Compound	Space group	Method	Wavenumber of the lowest-lying optical phonon at the Brillouin zone centre (negative if imaginary) [cm^-1]
Au2SiTe3	Cm	SevenNet-0 (machine-learned potential)	13.82